[ωB97X-D3(BJ)] gas-phase oxidative addition Cu(hfac) + SiH2Cl2 → Cu(SiH2Cl)(hfac)Cl, hfac: hexafluoroacetylacetonate (remark: a species has a lower, rearranged form; a species is a high-lying triplet, not what would really form): reaction entropy change ΔS at 298 K and a pressure of 1 bar = -141.9 J/(mol K), ZPE contribution to the enthalpy of reaction = -3.2 kJ mol⁻¹
[ωB97X-D3(BJ)] gas-phase insertion Pt(CH3)3Cp + SiCl2 → Pt(SiCl2CH3)(CH3)2Cp: reaction entropy change ΔS at 298 K and a pressure of 1 bar = -198.3 J/(mol K), ZPE contribution to the enthalpy of reaction = 7.6 kJ mol⁻¹
[ωB97X-D3(BJ)] exchange reaction Ta(CH₃)₂Br₃(g) + Al(CH₃)₃(g) → Ta(CH₃)₃Br₂(g) + Al(CH₃)₂Br(g): reaction entropy change ΔS at 298 K and a pressure of 1 bar = 1.8 J/(mol K), ZPE contribution to the enthalpy of reaction = 0.6 kJ mol⁻¹
[ωB97X-D3(BJ)] conversion of gaseous Nb((CH₃)₃CN)(N(CH₃)₂)3 and Si₂H₆ into gaseous Nb(SiH₃NC(CH₃)₃)(N(CH₃)₂)3(SiH₃) via addition: reaction entropy change ΔS at 298 K and a pressure of 1 bar = -199.6 J/(mol K), ZPE contribution to the enthalpy of reaction = 15.5 kJ mol⁻¹
[ωB97X-D3(BJ)] homogeneous gas-phase protolytic reaction between SiBr(NH₂)₃ and NH₃ producing Si(NH₂)₄ and HBr: reaction entropy change ΔS at 298 K and a pressure of 1 bar = -24.8 J/(mol K), ZPE contribution to the enthalpy of reaction = -6.3 kJ mol⁻¹
[ωB97X-D3(BJ)] exchange reaction Sn(CH₃)Cl(g) + Al(CH₃)₃(g) → Sn(CH₃)₂(g) + Al(CH₃)₂Cl(g): reaction entropy change ΔS at 298 K and a pressure of 1 bar = 1.9 J/(mol K), ZPE contribution to the enthalpy of reaction = 1.5 kJ mol⁻¹
[ωB97X-D3(BJ)] exchange reaction NiCl₂(g) + SiH(CH₃)₃(g) → NiHCl(g) + SiCl(CH₃)₃(g): reaction entropy change ΔS at 298 K and a pressure of 1 bar = 14.8 J/(mol K), ZPE contribution to the enthalpy of reaction = -7.0 kJ mol⁻¹
[ωB97X-D3(BJ)] the gas-phase protolysis Ti(OH)2Cl2 + H2O → Ti(OH)3Cl + HCl: reaction entropy change ΔS at 298 K and a pressure of 1 bar = 0.8 J/(mol K), ZPE contribution to the enthalpy of reaction = -8.1 kJ mol⁻¹
[ωB97X-D3(BJ)] abstraction Al(CH₃CH(CH₃)O)(CH₃)₂ + CF₃ → Al(CH₃C(CH₃)O)(CH₃)₂ + CHF₃ in the gas phase: reaction entropy change ΔS at 298 K and a pressure of 1 bar = 1.0 J/(mol K), ZPE contribution to the enthalpy of reaction = -2.0 kJ mol⁻¹
[ωB97X-D3(BJ)] homogeneous gas-phase protolytic reaction between GaF₃ and H₂O₂ producing Ga(OOH)F₂ and HF: reaction entropy change ΔS at 298 K and a pressure of 1 bar = -7.8 J/(mol K), ZPE contribution to the enthalpy of reaction = -5.3 kJ mol⁻¹
[ωB97X-D3(BJ)] gas-phase abstraction reaction of WOF₄ with GeH₃ to give WOF₃ and GeH₃F: reaction entropy change ΔS at 298 K and a pressure of 1 bar = 32.1 J/(mol K), ZPE contribution to the enthalpy of reaction = 4.0 kJ mol⁻¹